Simulation summary

## CsIN₃Rb (P42₁2)
rMS-RPBEl results
energy of mixing from Rb2N3I and Cs2N3I in the P4/mbm structure: 3.955 meV/atom